First-principles data

With r2SCAN, we obtain for the (0001) facet of Ru3Rh intermetallic [R-3m] a surface energy γ of 2.09 J/m^2.

Calculations on B8Ba23HgO24Sb8(10-11) surface [P3m1] with r2SCAN yield a surface energy γ of 0.65 J/m^2.

With LDA, we obtain for the (112) facet of V3WRe5Al intermetallic [I4/mmm] a surface energy γ of 3.89 J/m^2.

Calculations on CsLa2S2Sb(0001) surface [P-3m1] with r2SCAN+rVV10 (remark: may be polar) yield a surface energy γ of 0.84 J/m^2.

With r2SCAN+rVV10, we obtain for the (103) facet of Ga2SnBi2 intermetallic [I4/mmm] (remark: perhaps lowered by a distortion) a surface energy γ of 0.45 J/m^2.

Calculations on the (001) facet of NbPt3 intermetallic [I4/mmm] with r2SCAN yield a surface energy γ of 2.12 J/m^2.

Calculations on B4C6Sc5Ta3(01-12) surface [P3m1] with r2SCAN yield a surface energy γ of 2.54 J/m^2.

Calculations on the (0001) facet of vanadium cadmium carbide V3Cd4C2 [R-3m] with r2SCAN yield a surface energy γ of 0.34 J/m^2.

With r2SCAN, we obtain for the (1-20) surface of ScHf7N10 [P1] a surface energy γ of 1.35 J/m^2.

With r2SCAN+rVV10, we obtain for ordered Ge0.5Si0.5(112) surface [Pnma] a surface energy γ of 1.39 J/m^2.

With r2SCAN, we obtain for the (10-11) surface of NbP [P63/mmc] a surface energy γ of 2.07 J/m^2.

Calculations on the (0001) facet of indium beta-alumina (Al11InO17) with r2SCAN yield a surface energy γ of 1.09 J/m^2.

With r2SCAN, we obtain for the (01-18) surface of Fe6CoGe [R-3m] a surface energy γ of 2.17 J/m^2.

With r2SCAN+rVV10, we obtain for As3BiCa4Sr12Te10(11-20) surface [R3m] a surface energy γ of 0.78 J/m^2.

Calculations on the (210) surface of ScNi4Ge [F-43m] (no spin) with r2SCAN yield a surface energy γ of 1.77 J/m^2.

Calculations on BaBiLaO6Zn(111) surface [Pc] with r2SCAN yield a surface energy γ of 1.04 J/m^2.

With r2SCAN, we obtain for the (11-21) surface of hexagonal Laves phase Mn2Co3Ge [P63/mmc] a surface energy γ of 1.99 J/m^2.

With r2SCAN, we obtain for the (001) surface of Ti2NbB4 [Imm2] a surface energy γ of 2.97 J/m^2.

Calculations on the (110) facet of cesium copper tungsten telluride CsCuWTe4 [I-4] with r2SCAN+rVV10 yield a surface energy γ of 0.26 J/m^2.

With r2SCAN, we obtain for the (310) surface of MgZr2O5 [C2/c] a surface energy γ of 1.12 J/m^2.

Calculations on the (001) facet of Cu6Sn5 intermetallic [C2/c] with RPBE yield a surface energy γ of 0.59 J/m^2.

With r2SCAN, we obtain for the (11-1) surface of Ba3Si6O12N2 [Cm] (remark: may be polar) a surface energy γ of 0.97 J/m^2.

With r2SCAN, we obtain for the (101) facet of SrCoGa6 intermetallic [P4/mmm] (nonmagnetic calculation) a surface energy γ of 0.97 J/m^2.

Calculations on the (112) surface of Sr3ZnTe4 [P-421c] with r2SCAN yield a surface energy γ of 0.37 J/m^2.

Calculations on the (101) surface of LiCa7Cu8O16 [Cm] with r2SCAN yield a surface energy γ of 1.06 J/m^2.

With r2SCAN, we obtain for As2Ca4Cs2Si(0001) surface [P-3m1] a surface energy γ of 0.04 J/m^2.

With r2SCAN, we obtain for the (102) facet of Ti4Re2OsPd intermetallic [P4/mmm] a surface energy γ of 2.97 J/m^2.

Calculations on C2NScZr2(150) surface [Immm] with r2SCAN yield a surface energy γ of 1.88 J/m^2.

With r2SCAN, we obtain for the (112) facet of TiFeCo intermetallic [Imma] a surface energy γ of 2.54 J/m^2.

Calculations on the (101) facet of CoNiZnGa5 intermetallic [Pmn21] (nonmagnetic calculation) with r2SCAN+rVV10 yield a surface energy γ of 1.33 J/m^2.

With r2SCAN+rVV10, we obtain for the (010) surface of PrOs2 [Ama2] a surface energy γ of 2.00 J/m^2.

Calculations on the (100) facet of platinum bismuth antimonide Pt3BiSb2 [Cmcm] with PBEsol yield a surface energy γ of 0.83 J/m^2.